Calculated properties

Cu7Al6 in R-3m
functional: SOGGA
remark: doubtful: it includes the strain energy of another functional's geometry
formation enthalpy: -0.16 eV atom⁻¹